{"formula": "famatinite-type InGa3P4", "case": "neutral Vac_In defect, 32-atom cell", "xc": "mBJ", "net spin moment of the cell [μB]": 1.036, "largest spin moment on one atom [μB]": 0.140}
{"formula": "strontium tungstate (SrWO4)", "sg": "No. 15", "case": "Ag_W defect, 1 in 4", "xc": "r2SCAN", "net spin moment of the cell [μB]": 3, "largest spin moment on one atom [μB]": 0.871}
{"formula": "In2AlPSb2", "sg": "P3m1", "case": "neutral Sb vacancy (site 1 of 4), 48-atom cell", "xc": "r2SCAN+D3(BJ)-ATM", "remark": "doubtful: the moment doesn't fit the electron count, so bands are partly filled on this k-mesh", "net spin moment of the cell [μB]": 0.886, "largest spin moment on one atom [μB]": 0.066}
{"formula": "MgAl2O4", "sg": "Cmcm", "case": "H substituting for O (next to 4 Al), 1 in 40", "xc": "SCAN+rVV10", "net spin moment of the cell [μB]": 1, "largest spin moment on one atom [μB]": 0.061}
{"formula": "MgZnSe2", "sg": "No. 122", "case": "Ag_Mg defect, 1 in 8", "xc": "LDA", "remark": "doubtful", "net spin moment of the cell [μB]": 0.274, "largest spin moment on one atom [μB]": 0.052}
{"formula": "BeZnS2", "sg": "No. 122", "case": "neutral Vac_Be defect, 32-atom cell", "xc": "LDA", "net spin moment of the cell [μB]": 0.000, "largest spin moment on one atom [μB]": 0.000}
{"formula": "K3AuSe2", "sg": "No. 167", "case": "neutral Se_Au defect, 24-atom cell", "xc": "r2SCAN+D3(BJ)", "net spin moment of the cell [μB]": 1, "largest spin moment on one atom [μB]": 0.258}
{"formula": "InGaWO6", "sg": "No. 113", "case": "Zn_Ga defect, 1 in 4", "xc": "r2SCAN+rVV10", "remark": "doubtful", "net spin moment of the cell [μB]": 0.257, "largest spin moment on one atom [μB]": 0.031}
{"formula": "beta′-molybdenum trioxide", "sg": "No. 14", "case": "Y_Mo defect (site 2 of 2), 1 in 8", "xc": "HSE06", "remark": "doubtful", "net spin moment of the cell [μB]": 3}
{"formula": "YPSe4", "sg": "P-1", "case": "Cl substituting for Se (site 1 of 4), 1 in 16", "xc": "BEEF-vdW", "net spin moment of the cell [μB]": 0.999, "largest spin moment on one atom [μB]": 0.209}
{"formula": "CsCdTlCl6", "sg": "No. 149", "case": "neutral Vac_Cl defect, 27-atom cell", "xc": "mTASK", "net spin moment of the cell [μB]": 0.997, "largest spin moment on one atom [μB]": 0.346}
{"formula": "vanadium pentoxide (V2O5)", "sg": "No. 43", "case": "N_O defect (site 1 of 3), 10% N", "xc": "r2SCAN", "net spin moment of the cell [μB]": 1, "largest spin moment on one atom [μB]": 0.639}